When Sr<sub>2</sub>Ca<sub>2</sub>Be<sub>3</sub>SO<sub>4</sub>F<sub>12</sub> (space group P1) is calculated with r2SCAN+rVV10, the magnetization M is 0.00 μB per atom.